First-principles data

Q: What does PBE give for ZrNb3Si4 (Pmm2)?
A: The formation energy from the elements is -0.38 eV per atom.

Task: estimate the PBEsol result for trigonal NiCuAl (P3m1).
Answer: stiffness matrix element C13 95.77 GPa, stiffness matrix element C33 301.4 GPa, stiffness matrix element C44 58.24 GPa, unscreened plasma energy averaged over polarisation directions 5.946 eV, ωp (basal plane) 5.426 eV and intraband plasma frequency ωp (E ∥ c) 6.869 eV

Task: estimate the PET-OMAD-S (machine-learned potential) result for monoclinic ScGaN₂ (P2/m).
Answer: formation energy from the elements -1.10 eV per atom

Q: What does PBEsol give for Ge9Si (I-4m2) (+1.5% shear strain between [100] and [001])?
A: The average nearest-neighbour interatomic distance is 2.434 angstrom, the shortest bond length from Ge to its first coordination sphere is 2.408 angstrom and the distance from Ge to its farthest first-shell neighbor is 2.463 angstrom.